First-principles data

Formula & Case & Theory & Remark & net reaction energy per atom removed [eV] \\
\hline
fluorinated monoclinic HfO2(-111), with 18.3 F per nm² & reaction Hf* + 4 F* + CH3SH(g) → Hf vacancy + HfF3(SCH3)(g) + HF(g) at a top Hf atom (originally bonded to 6 F; already out on the surface, 6.3 Å from its lattice site), in a rebuilt form of the surface, 1.31 nm² cell & ωB97M-V//r2SCAN+rVV10 & r2SCAN+rVV10 missed its lab check on which materials etch; the surface has many rebuilt forms, and lower ones may exist; the surface is metastable, as it has a lower form & 3.54 \\